orthorhombic PbSiC2 (Pmm2, no. 25)
functional: r2SCAN+rVV10
average volume per atom: 15.7 Å³/atom

rhombohedral ordered Rb1.5KLi0.5P (R-3m, no. 166)
functional: DFT (r2SCAN)
elastic modulus C33: 40.49 GPa
elastic modulus C44: 4.27 GPa
Poisson's ratio νH in the Hill approximation: 0.291
aggregate compressional wave velocity VP: 3.246 km/s
polycrystalline transverse sound velocity: 1.761 km/s
θD from the mean sound velocity: 184.0 K

rhombohedral Ta3WB3 (R3m, no. 160), +2.25% strain along [0001], no Poisson relaxation
functional: MACE-MPA-0 (machine-learned potential)
energy relative to the unstrained structure: 4.817 meV atom⁻¹
uniaxial stress (+ tensile, − compressive): 5.330 GPa

trigonal Sn5Se7 (P-3m1, no. 164)
functional: rev-vdW-DF2
formation energy: -0.40 eV per atom